DFT results

A pair made of a boron dopant on a silicon site and interstitial copper in alpha-quartz O2Si (charge 0, C1 symmetry, local vibrational mode: the 3rd highest of 4, mostly of atoms other than the defect's B, in a phonon gap) was studied in RPBE at r2SCAN's lattice (remark: its lab check passed, but had no case like this), where its vibrational frequency in the harmonic approximation equals 905 cm⁻¹.

Within HSE06 (partly with r2SCAN force constants) + T-matrix and Boltzmann transport, La on Zn's site in ZnInGaO4 [R3m] (ordered model, charge +1, no free-carrier scattering, 1e20 defects/cm³) (remark: the same calculation in r2SCAN missed its lab check on dopants that give free carriers; the real, disordered material conducts heat much less well) is found to have a mean inverse phonon lifetime at 0.5 THz from the defect mass difference alone of 0.0063 ns⁻¹, a mean inverse phonon lifetime at 1 THz from the defect mass difference alone of 0.12 ns⁻¹, a mean inverse phonon lifetime at 1.5 THz from the defect mass difference alone of 0.84 ns⁻¹, a mean inverse phonon lifetime at 2 THz from the defect mass difference alone of 5.5 ns⁻¹, a mean inverse phonon lifetime at 3 THz from the defect mass difference alone of 35 ns⁻¹ and a mean inverse phonon lifetime at 4 THz from the defect mass difference alone of 45 ns⁻¹.

SiHF3* → SiF3* + H* on Ru(0001) was studied in harmonic transition-state theory on optB88-vdW//rev-vdW-DF2 (remark: the same calculation in rev-vdW-DF2 missed its lab check on barriers; it probably has a faster way to split; no saddle was found on the path), where its log10 of the rate constant of the forward reaction in s⁻¹ at 200 °C equals 11.7, its log10 of the rate constant of the forward reaction in s⁻¹ at 300 °C equals 12.0, its log10 of the rate constant of the forward reaction in s⁻¹ at 400 °C equals 12.3, its common logarithm of the rate constant of the back reaction in s⁻¹ per site, at 300 °C and unit coverages equals 1.4 and its base-10 logarithm of the reactive sticking coefficient at 300 °C equals -0.8.

Within HISS, a pair made of interstitial hydrogen and interstitial nitrogen in monoclinic HfO2 [#14] (total spin moment of 0 μB in the +2 charge state and 1 μB in the +1 charge state, with a metastable structure in the +2 charge state) (remark: one charge is never the lowest (negative U); one vibration describes it poorly; the host also self-traps holes; such barriers missed their lab check, and real ones can be far lower) is found to have a classical hole capture barrier at charge +1 from the configuration coordinate diagram of 0.01 eV.

Within r2SCAN on r2SCAN+rVV10 geometries, a surface Mo atom (bonded to 10 Mo, and to O, Cl and Mo of the adsorbate; 0.2 Å above the adsorbate-free surface's top heavy atom) beside reacted MoO2Cl2 (split into ClMo (on Mo), 2 × O (on Mo) and Cl (on Mo)) on bare Mo(110) (coverage 0.89 per nm²) (remark: other products may be lower) is found to have an atoms-in-molecules (AIM) charge on Mo in the ground state of 0.48 e and a net Bader charge of the core-ionized molybdenum atom, core-hole charge included of 0.03 e.

Si [Fd-3m] (under a constant hydrostatic pressure of 4 GPa, in shear on (111) along [11-2], other stresses relaxed, stress and strain counted from the hydrostatic state) was studied in DFT-r2SCAN, where its strain normal to the shear plane at 42% shear strain equals -2.2 %.

Within RPBE ΔSCF on r2SCAN+rVV10 geometries, a C atom (bonded to 3 H and N; one of 2 alike) of intact adsorbed HNMe2 on uncovered (111) face of iridium (surface coverage 0.98 nm⁻²) (remark: not checked against measurements) is found to have a core-level C 1s binding-energy shift (relative to C bonded to 3 H and N in gaseous HNMe2, after adding the adsorbate-free surface's work function) of -0.60 eV.

Within PBEsol on HSE06 geometries, interstitial H (charge 0; spin moment 1 μB; 1.0 Å into the amorphous SiO2 from the interface at the C face (000-1) of 4H-SiC; nearest its centre are H at 0.0 Å, O at 1.0 Å and O at 1.7 Å) in a stack of nitrided SiO2 on the 4H-SiC{0001} faces (remark: atoms' shifts narrowly missed their lab check; one small model of the interface; the H stays a proton, with its electrons on the stack's own atoms) is found to have a defect-induced C 1s XPS binding energy shift in the initial-state approximation for the one atom of the lower-valued of 2 types located 2.7 Å from the center of the defect of 0.06 eV, an initial-state C 1s BE shift due to the defect for the atom with the higher of 2 distinct values 2.7 Å from its center of 0.17 eV, an initial-state Si 2p binding energy shift due to the defect, for a single atom 2.9 Å from the defect centre of 0.05 eV, an initial-state O 1s binding energy shift due to the defect, for a single atom 3.0 Å from the defect centre of 0.05 eV, an initial-state Si 2p binding energy shift due to the defect, for a single atom 3.1 Å from the defect centre of -0.21 eV and an initial-state O 1s binding energy shift due to the defect, for a single atom 3.1 Å from the defect centre of -0.11 eV.